Calculations on V_O with 2 N substituting for 2 adjacent O, near the amorphous HfO2/amorphous In2O3 interface (d_int = 5.4 Å (in a-HfO2, from interface #1)) with TASK (remark: one site in one model; a metastable level in HSE06; involves a charge at which two N have bonded as N2 or its anion; the defect moves or rebonds away from this site; includes a wider rearrangement of the stack; an unsure charge correction; the same calculation in HSE06 missed its lab check) yield a (+5/+4) charge transition level above the a-In2O3 VBM of 1.51 eV.